DFT results

stannite Cu2HgGeS4 [I-42m], -1% uniaxial strain along [100] by r2SCAN+D3(BJ)+SOC => strain-induced change in total energy 0.303 meV per atom, uniaxial normal stress (compression negative) -0.494 GPa
VPb [P213, No. 198] by r2SCAN => V/N 19.2 Å³/atom
KBaHgSb [P-43m] by r2SCAN => mh* (harmonic average over directions) 0.286 m₀, G_VRH 14.57 GPa, VRH Young's modulus 35.51 GPa, elastic tensor component C11 38.27 GPa, elastic tensor component C12 12.43 GPa
AgInSe2 [P42/m] by SevenNet-0 (machine-learned potential) => formation enthalpy -0.36 eV/atom; vs experiment: AgInSe2 (I-42d): formation enthalpy -241.8 kJ/mol
CrPt [Pmma, No. 51], -2% biaxial strain in the (001) plane by r2SCAN => net magnetization 0.00 μ_B/atom
BaSr2ZnSb2O [I4mm, No. 107] by PBEsol => electronic density of states near the Fermi level (within about 0.2 eV) 0.374 states/eV per atom
Nb2RuAg3 [P63/mmc, No. 194] by HISS => V/N 17.0 Å³/atom
WMoN2 [R-3m, No. 166] by PBEsol => electronic density of states near the Fermi level (within about 0.2 eV) 0.753 states/eV per atom, Fermi-surface average of vF 5.058 10⁵ m/s